First-principles data

| compound | symmetry | method | calculated minimum direct band gap [eV] | calculated SOC-corrected band gap [eV] |
|---|---|---|---|---|
| Cl6Cs2K3Na | C2/m | HSE06 | 6.25 | 6.23 |